{"formula": "GaCd2F7", "sg": "C2/m", "xc": "HSE06", "minimum direct CB1–CB2 splitting near the CBM (HSE06, up to 5 eV) [eV]": 2.79}
{"formula": "ThTeSe2", "sg": "P2_1/m", "case": "carriers: both", "xc": "HSE06", "minimum direct CB1–CB2 splitting near the CBM (HSE06, up to 5 eV) [eV]": 0.18, "hole mass mh along the lowest-mass direction with the HSE06 hybrid functional [m0]": 0.51, "largest eigenvalue of the HSE06 hole effective mass tensor [m0]": 3.21, "assured HSE06 hole DOS effective mass [m0]": 1.61, "Nv*K* for holes (HSE06)": 2.4, "assured hole Fermi surface complexity factor (HSE06)": 2.4}
{"formula": "ZnCuLuTe3", "sg": "R3m", "xc": "HSE06", "minimum direct CB1–CB2 splitting near the CBM (HSE06, up to 5 eV) [eV]": 1.40, "limited electron density-of-states effective mass (HSE06) [m0]": 1.49}
{"formula": "MgYLi4P3", "sg": "R3m", "xc": "HSE06", "minimum direct CB1–CB2 splitting near the CBM (HSE06, up to 5 eV) [eV]": 0.95, "limited electron density-of-states effective mass (HSE06) [m0]": 1.28}
{"formula": "NaBiSe2", "sg": "I41/amd", "xc": "HSE06", "minimum direct CB1–CB2 splitting near the CBM (HSE06, up to 5 eV) [eV]": 0.30}
{"formula": "Bi2O3", "sg": "Fd-3m", "xc": "HSE06", "minimum direct CB1–CB2 splitting near the CBM (HSE06, up to 5 eV) [eV]": 0.00}
{"formula": "BeLiP", "sg": "P4/nmm", "xc": "HSE06", "minimum direct CB1–CB2 splitting near the CBM (HSE06, up to 5 eV) [eV]": 1.39, "limited electron density-of-states effective mass (HSE06) [m0]": 0.42}
{"formula": "SnGa2ZnP4", "sg": "I-42m", "xc": "HSE06", "minimum direct CB1–CB2 splitting near the CBM (HSE06, up to 5 eV) [eV]": 0.03}